Calculated properties

## Ti₂VSb in Ama2, no. 40
r2SCAN results
ΔEf: -0.37 eV/atom

## Na(NH₃)₂Br in C2/c, no. 15
r2SCAN+rVV10 results
ΔEf: -0.65 eV/atom